ωB97M-V//ωB97X-D3(BJ) gives the gas-phase Cl-loss channel [GeCl2Br]⁺ → [GeClBr]⁺ + Cl (remark: not checked against measurements) a dissociation energy at 0 K of 3.45 eV. ωB97M-V//ωB97X-D3(BJ) gives the gas-phase dissociation Ge(NMe2)⁺ → Ge⁺ + NMe2 (remark: not checked against measurements) a dissociation energy at 0 K of 4.39 eV. ωB97M-V//ωB97X-D3(BJ) predicts that the gas-phase dissociation PdCp(OH)⁻ → Pd(OH) + Cp⁻ (remark: not checked against measurements) has a dissociation energy at 0 K of 2.17 eV. ωB97M-V//ωB97X-D3(BJ) predicts that the gas-phase dissociation Si(NH2)(OMe)2⁺ → Si(NH2)(OMe)⁺ + OCH3 (remark: not checked against measurements) has a dissociation energy at 0 K of 5.28 eV. ωB97M-V//ωB97X-D3(BJ) gives the dissociation of Ge(NH2)⁺ into Ge⁺ and NH2 in the gas phase (remark: not checked against measurements) a dissociation energy at 0 K of 4.53 eV. ωB97M-V//ωB97X-D3(BJ) gives the dissociation of gaseous MoSCl2⁺ into MoSCl and Cl⁺ (remark: not checked against measurements) a dissociation energy at 0 K of 8.26 eV. ωB97M-V//ωB97X-D3(BJ) gives the gas-phase dissociation tBuBr⁻ (in loosely held pieces) → CH3CBr(CH2)CH3 + H⁻ (parent molecule: tert-butyl bromide) (remark: not checked against measurements) a dissociation energy at 0 K of 4.08 eV. ωB97M-V//ωB97X-D3(BJ) gives the gas-phase dissociation InMe2Br⁺ → InMe2 + Br⁺ (remark: not checked against measurements) a dissociation energy at 0 K of 6.60 eV.